r2SCAN+rVV10 predicts that an S atom (in C2H5S; bonded to C, and to Si of the surface) of reacted EtSH (split into C2H5S (on Si) and H (on Si)) on bare Si(100), with buckled dimers (p(2×2)) (coverage 0.85 per nm²) (remark: other products may be lower) has a S–C bond length of 1.84 Å, a S–Si bond length to the surface of 2.14 Å and a perpendicular height above the outermost heavy atom of the adsorbate-free substrate of 1.6 Å.

r2SCAN+rVV10 predicts that an S atom (in C2H5S; bonded to C, and to 2 Zr of the surface) of the adsorbed product of the step OH* + EtSH → SEt* + H2O on hydroxyl-covered monoclinic ZrO2(-111) with a bridging OH density of 4.5 × 10¹⁴ cm⁻² (0.75 nm⁻² coverage) (remark: the product may have lower forms) has a S–C bond length of 1.83 Å, a closest S–Zr contact distance to the surface of 2.67 Å, a S-Zr bond length to surface (max) of 2.81 Å and a perpendicular height above the outermost heavy atom of the adsorbate-free substrate of 0.6 Å.